{"formula": "AgC4N3", "sg": "Ima2", "case": "Ge substituting for C (site 3 of 3), 1 in 32", "xc": "DD-RSH-CAM", "calculated gap between filled and empty levels [eV]": 2.848}
{"formula": "tetragonal Mn4Co3Ni intermetallic", "sg": "I4/mmm", "case": "(100) facet, 10.0 Å slab", "xc": "HSE12", "remark": "doubtful: the cells may be in different spin or electronic states, so their differences needn't come from the stated change", "work function [eV]": 4.1}
{"formula": "trigonal Ti3VC2Sb2", "sg": "P3m1", "case": "(11-20) facet, 8.0 Å slab", "xc": "DFT (r2SCAN)", "mean distance to the nearest neighbour [Å]": 2.214, "distance between the film's outermost nuclei [Å]": 7.487, "shortest distance between two atoms [Å]": 1.947}
{"formula": "Y3ZnGa2", "sg": "P-3m1", "case": "neutral Y-on-Zn antisite, 36-atom cell, from the pure elements", "xc": "r2SCAN+rVV10", "formation energy [eV]": 1.6}
{"formula": "hexagonal Ba3V2O3S4", "sg": "P63", "xc": "HISS", "largest spin moment on one atom [μB]": 1.859}
{"formula": "cubic RhCoAl2 intermetallic", "sg": "Fm-3m", "xc": "DFT (r2SCAN)", "lattice constant a [Å]": 5.818}
{"formula": "LiNbO3-type magnesium titanium trioxide", "sg": "R3c", "case": "hydrogen incorporated on the oxygen sublattice, substituted fraction x = 1/24", "xc": "vdW-DF-C09", "net spin moment of the cell [μB]": 1, "largest spin moment on one atom [μB]": 0.660}
{"formula": "tetragonal V4Cr5 intermetallic", "sg": "I4/mmm", "xc": "r2SCAN+rVV10", "formation energy [eV per atom]": 0.1}
{"formula": "tetragonal Sr3LaIn4 intermetallic", "sg": "P4/mmm", "xc": "DFT-PBEsol", "density of states within about 0.4 eV of the Fermi level [states/eV per atom]": 0.615}
{"formula": "tetragonal strontium platinum aluminum silicide Sr2Pt4AlSi3", "sg": "P-4m2", "case": "neutral platinum vacancy defect (site 3 of 3), 30-atom supercell, referenced to the pure elements", "xc": "mBEEF", "remark": "doubtful: it includes the strain energy of another functional's geometry", "formation energy [eV]": 3.0}
{"formula": "trigonal BaFeTeO6", "sg": "P312", "xc": "HISS", "remark": "doubtful: the run may have ended in a false, metastable or unconverged electronic or spin state", "largest spin moment on one atom [μB]": 2.098}
{"formula": "tetragonal magnesium tin selenide Mg3SnSe4", "sg": "I-42m", "case": "(100) facet, 15.4 Å slab", "xc": "HSEsol", "calculated smallest direct gap [eV]": 0.361}
{"formula": "orthorhombic SrSnSeTe", "sg": "Pmm2", "case": "neutral antisite tin on the tellurium sublattice, 32-atom supercell, referenced to the pure elements", "xc": "DFT (LDA)", "remark": "doubtful: it includes the strain energy of another functional's geometry", "formation energy [eV]": 2.7}
{"formula": "monoclinic lithium metatitanate", "sg": "C2/c", "case": "(010) facet, 8.6 Å slab", "xc": "rigid-ion Morse (force field)", "surface energy [J/m²]": 2.1}
{"formula": "tetragonal MnAl3 intermetallic", "sg": "I4/mmm", "case": "zinc incorporated on the aluminum sublattice (site 1 of 2), substituted fraction x = 1/27", "xc": "hybrid DFT (HSE06)", "remark": "doubtful: it includes the strain energy of another functional's geometry", "substitution energy [eV]": 0.3}
{"formula": "rhombohedral Hf2Cr3Al intermetallic", "sg": "R-3m", "xc": "DFT (r2SCAN)", "density of states within about 0.4 eV of the Fermi level [states/eV per atom]": 1.044}